Calculated properties

triclinic GaAl3Ge4O14 (P1, No. 1) / r2SCAN / energy of mixing from Al2Ge2O7 and Ga2Ge2O7 in the C2/c structure: 1.558 meV/atom